Task: estimate the DFT-PBE result for GeMgO6Sn2 (R3, rhombohedral).
Answer: lattice constant a 5.437 Å, lattice constant c 14.80 Å, density 5.657 g/cm³ and mean distance to the nearest neighbour 2.089 Å